## AlN, Ca substituting for Al adjacent to Zr substituting for Al, charge +1, spin 1/2, about C1 symmetry, nucleus: N with 4 Al at 1.85 to 1.91 Å, 2.78 Å from the atom with the most spin
r2SCAN on HSE06 geometries results
remark: in a test radical the isotropic part was over 25% off the all-electron value
isotropic ¹⁴N hyperfine coupling a: 4.25 MHz
axial ¹⁴N hyperfine coupling b (A∥ = a + 2b): 3.31 MHz

## GaN, Zn substituting for Ga adjacent to a Ga vacancy, charge -1, spin 3/2, about C1 symmetry, nucleus: N with 2 Ga at 1.90 Å and 1 Zn at 1.97 Å, with the most spin
HSE06 results
isotropic ¹⁴N hyperfine coupling a: 11.8 MHz
axial ¹⁴N hyperfine coupling b (A∥ = a + 2b): 12.6 MHz
quadrupole coupling eQVzz/h of ¹⁴N: 4.42 MHz
field-gradient asymmetry η: 0.29
net spin on the atom (in its Voronoi cell): 0.842 electrons
net s spin on the atom (in its PAW sphere): 0.023 electrons

## hexagonal BN, C substituting for N adjacent to a N vacancy, at the measured lattice, charge +1, spin 1/2, about Cs symmetry, nucleus: N with 3 B at 1.41 to 1.49 Å, 2.5 Å from the atom with the most spin
r2SCAN on HSE06 geometries results
remark: in a test radical the isotropic part was over 25% off the all-electron value
isotropic ¹⁴N hyperfine coupling a: 3.74 MHz
axial ¹⁴N hyperfine coupling b (A∥ = a + 2b): 3.31 MHz